Calculated properties

With the study of a defect (r2SCAN, against HSE06's band edges), we obtain for Zn on Sn's site in BeSnAsP (space group Cc) a defect formation energy for a midgap Fermi level, minimized over the allowed atomic chemical potentials of 0.73 eV.

With the study of a defect (r2SCAN, against HSE06's band edges, with one trapped carrier's self-interaction removed), we obtain for a substitutional Na impurity at the Ca site in Ca$_{2}$Ge$_{7}$O$_{16}$ (space group #117) a defect formation energy for a midgap Fermi level, minimized over the allowed atomic chemical potentials of 0.81 eV.

With the study of a defect (r2SCAN, against HSE06's band edges), we obtain for a substitutional N impurity at the O site in anticotunnite Li$_{2}$O a defect formation energy for a midgap Fermi level, minimized over the allowed atomic chemical potentials of 0.34 eV.

With the study of a defect (r2SCAN, against HSE06's band edges, with one trapped carrier's self-interaction removed), we obtain for a Zn interstitial defect in La$_{2}$Ti$_{2}$O$_{7}$ (space group #4) a defect formation energy for a midgap Fermi level, minimized over the allowed atomic chemical potentials of -0.87 eV and an interstitial formation energy at mid-gap (elemental reference) of -0.87 eV.

Calculations on a substitutional Ca impurity at the Sc site in zircon-type ScVO$_{4}$ with the study of a defect (r2SCAN, against HSE06's band edges, with one trapped carrier's self-interaction removed) yield a defect formation energy for a midgap Fermi level, minimized over the allowed atomic chemical potentials of 1.00 eV.

Calculations on a P interstitial defect in InAlN$_{2}$ (space group #33) with the study of a defect (r2SCAN, against HSE06's band edges) yield a defect formation energy for a midgap Fermi level, minimized over the allowed atomic chemical potentials of 4.76 eV and an interstitial formation energy at mid-gap (elemental reference) of 3.45 eV.

With the study of a defect (r2SCAN, against HSE06's band edges), we obtain for a substitutional Sn impurity at the Hf site in HfTaN$_{3}$ (space group #62) a defect formation energy for a midgap Fermi level, minimized over the allowed atomic chemical potentials of 3.64 eV and a formation energy of the defect on its preferred site (Fermi level at midgap, most favourable chemical potentials) of 3.64 eV.

With the study of a defect (r2SCAN, against HSE06's band edges), we obtain for a Ca interstitial defect in Y$_{3}$IrO$_{6}$ (space group #148) a defect formation energy for a midgap Fermi level, minimized over the allowed atomic chemical potentials of 3.64 eV and an interstitial formation energy at mid-gap (elemental reference) of -1.41 eV.

Calculations on a Cu interstitial defect in Ag$_{3}$AsS$_{4}$ (space group #31) with the study of a defect (r2SCAN, against HSE06's band edges) yield a defect formation energy for a midgap Fermi level, minimized over the allowed atomic chemical potentials of 0.90 eV and an interstitial formation energy at mid-gap (elemental reference) of 0.25 eV.

Calculations on an Al interstitial defect in CuHg$_{2}$InSe$_{4}$ (space group #8) with the study of a defect (r2SCAN+rVV10, against HSE06's band edges) yield a defect formation energy for a midgap Fermi level, minimized over the allowed atomic chemical potentials of 1.26 eV and an interstitial formation energy at mid-gap (elemental reference) of -0.57 eV.

Calculations on Na on Ba's site in Ba3SiS5 (space group Pnma) with the study of a defect (r2SCAN+rVV10, against HSE06's band edges) yield a defect formation energy for a midgap Fermi level, minimized over the allowed atomic chemical potentials of -0.51 eV.

Calculations on a Cu interstitial defect in PdSi$_{64}$ (space group #215) with the study of a defect (r2SCAN, against HSE06's band edges) yield a defect formation energy for a midgap Fermi level, minimized over the allowed atomic chemical potentials of 1.32 eV and an interstitial formation energy at mid-gap (elemental reference) of 1.22 eV.

With the study of a defect (r2SCAN, against HSE06's band edges), we obtain for an Ag interstitial defect in alpha-SnWO$_{4}$ a defect formation energy for a midgap Fermi level, minimized over the allowed atomic chemical potentials of 1.51 eV and a silver interstitial defect formation energy relative to the pure element, with the Fermi level at midgap of 1.51 eV.

Calculations on interstitial Ni in SnGe2Si (space group I-42d) with the study of a defect (r2SCAN, against HSE06's band edges) yield a defect formation energy for a midgap Fermi level, minimized over the allowed atomic chemical potentials of 2.13 eV and an interstitial formation energy at mid-gap (elemental reference) of 1.08 eV.

With the study of a defect (r2SCAN+rVV10, against HSE06's band edges), we obtain for a H interstitial defect in Ba$_{3}$Al$_{2}$P$_{4}$ (space group #62) a defect formation energy for a midgap Fermi level, minimized over the allowed atomic chemical potentials of 0.95 eV.

With the study of a defect (r2SCAN, against HSE06's band edges), we obtain for interstitial N in Cd2GeAs4 (space group Pnma) a defect formation energy for a midgap Fermi level, minimized over the allowed atomic chemical potentials of 3.44 eV and an interstitial formation energy at mid-gap (elemental reference) of 2.41 eV.

With the study of a defect (r2SCAN+rVV10, against HSE06's band edges), we obtain for a F interstitial defect in Ge$_{2}$TeSe (space group #6) a defect formation energy for a midgap Fermi level, minimized over the allowed atomic chemical potentials of 0.83 eV and an interstitial formation energy at mid-gap (elemental reference) of -2.48 eV.

Calculations on a Ni interstitial defect in Cu$_{2}$CdSnSe$_{3}$S (space group #8) with the study of a defect (r2SCAN, against HSE06's band edges) yield a defect formation energy for a midgap Fermi level, minimized over the allowed atomic chemical potentials of 1.40 eV and an interstitial formation energy at mid-gap (elemental reference) of 1.21 eV.

Calculations on interstitial Zn in Cu2CdSiS4 (space group Pmn21) with the study of a defect (r2SCAN, against HSE06's band edges) yield a defect formation energy for a midgap Fermi level, minimized over the allowed atomic chemical potentials of 2.62 eV and an interstitial formation energy at mid-gap (elemental reference) of 1.72 eV.

Calculations on a substitutional Al impurity at the Ti site in Sc$_{2}$TiO$_{5}$ (space group #36) with the study of a defect (r2SCAN, against HSE06's band edges) yield a defect formation energy for a midgap Fermi level, minimized over the allowed atomic chemical potentials of 0.86 eV.

With the study of a defect (r2SCAN, against HSE06's band edges, with one trapped carrier's self-interaction removed), we obtain for Be on B's site in calcite-type InBO3 (space group R-3c) a defect formation energy for a midgap Fermi level, minimized over the allowed atomic chemical potentials of 1.35 eV.

With the study of a defect (r2SCAN, against HSE06's band edges), we obtain for a substitutional Li impurity at the Zn site in Zn$_{8}$Se$_{7}$S (space group #216) a defect formation energy for a midgap Fermi level, minimized over the allowed atomic chemical potentials of -0.12 eV and a formation energy of the defect on its preferred site (Fermi level at midgap, most favourable chemical potentials) of -0.12 eV.

With the study of a defect (r2SCAN, against HSE06's band edges), we obtain for a Cl interstitial defect in Sc$_{2}$Se$_{3}$ (space group #70) a defect formation energy for a midgap Fermi level, minimized over the allowed atomic chemical potentials of 2.38 eV and an interstitial formation energy at mid-gap (elemental reference) of 0.76 eV.

Calculations on a substitutional Fe impurity at the In site in CuMg$_{2}$InS$_{4}$ (space group #121) with the study of a defect (r2SCAN, against HSE06's band edges) yield a defect formation energy for a midgap Fermi level, minimized over the allowed atomic chemical potentials of 0.48 eV.